Compound  Case  Functional  Cobalt-carbon distance in the activated complex (bond being broken) [Å]  abs(ν_imag) at the TS, rigid slab [cm⁻¹]  Bader charge on the adsorbate in the transition state (net) [e]  Change in forward activation energy on including zero-point energy [eV]
reaction CoCp(CO)2* → CoCp(CO)* + CO* on Si-terminated CoSi2(111) precovered with 16.1 Si per nm²  surface cell area 1.49 nm²  rev-vdW-DF2  3.71  15  -0.63  -0.04